We ran revTPSS on LiBeZrAu intermetallic in F4̄3m and found that its electron effective mass is 0.83 electron masses.
When Zr2TiCu in P4/mmm is calculated with WC, the volume is 18.1 Å³ per atom.
When TaNbMo3 in R3m is calculated with DFT (PBEsol), the lowest optical phonon at the zone centre (negative if imaginary) is 171.4 cm⁻¹, the resistivity from phonons at 300 K (in the basal plane) is 5.484 μΩ cm, the resistivity from phonons at 300 K (along c) is 6.662 μΩ cm, the electron-phonon coupling constant λ is 0.253 and the electrons' mean free path at 300 K is 15.93 nm.
We ran r2SCAN meta-GGA on C16 Zr₂Rh and found that its density of states within about 0.4 eV of the Fermi level is 1.170 states/eV per atom.
When MgBi₂HfO₆ (magnesium bismuth hafnium oxide) in R3 (+3% shear strain between [11-20] and [0001]) is calculated with HSE06 hybrid DFT (remark: without LO-TO splitting), the highest zone-center phonon is 704 cm⁻¹.
We ran r2SCAN meta-GGA on Al4SnSiTe2 in I-4 and found that its lowest optical phonon at the zone centre (negative if imaginary) is 72.58 cm⁻¹.
When BaSr₂O₃ (barium strontium oxide) in Immm is calculated with HSE06+BSE, the binding energy of the lowest direct exciton is 0.555 eV and the refractive index at 589 nm with excitons is 1.992.
When La2YLuO6 in P-6m2 is calculated with r2SCAN+D3(BJ), the electron effective mass is 0.54 electron masses.
We ran r2SCAN+D3(BJ) on Te4AsP3Cl4 in P3m1 (remark: doubtful: it relaxed to a cell whose proportions differ from the given one's by over 8%) and found that its formation energy is -0.26 eV per atom.
When ZnRb₂Cl₂Br₂ in I4/mmm is calculated with DFT (PBEsol), the static dielectric constant is 15.8.
We ran r2SCAN+D3(BJ) on HfSnPtSe₆ (hafnium tin platinum selenide) in Cm and found that its electron effective mass is 0.79 electron masses.
We ran r2SCAN meta-GGA on Ga₈P₄As₃Sb in P3m1 (on the lattice of In8P4As3Sb) and found that its mean distance to the nearest neighbour is 2.582 Å and its mean distance from the Ga site to its 4 nearest neighbours is 2.628 Å.
We ran r2SCAN meta-GGA on Sc₂YAlN₄ (scandium yttrium aluminum nitride) in P3m1 (on the lattice of Sc2InAlN4) and found that its mean distance to the nearest neighbour is 2.015 Å and its mean distance from the Y site to its 4 nearest neighbours is 2.193 Å.
We ran HISS on Zr₃TaC (zirconium tantalum carbide) in Pm3̄m and found that its volume is 18.7 Å³ per atom.
When Y₃RhGa₃Si₂ (yttrium rhodium gallium silicide) in P6̄2m is calculated with PBEsol+DMFT, the largest lasting moment of a d shell in the paramagnet is 0.039 μB, the largest instantaneous moment of a d shell is 1.194 μB and the mass enhancement of the quasiparticles is 1.012.
When SrPd₂Zn intermetallic in R3̄m is calculated with DFT (PBEsol), the lowest optical phonon at the zone centre (negative if imaginary) is 76.01 cm⁻¹, the resistivity from phonons at 300 K (in the basal plane) is 5.484 μΩ cm, the resistivity from phonons at 300 K (along c) is 13.82 μΩ cm, the electron-phonon coupling constant λ is 0.148 and the electrons' mean free path at 300 K is 24.33 nm.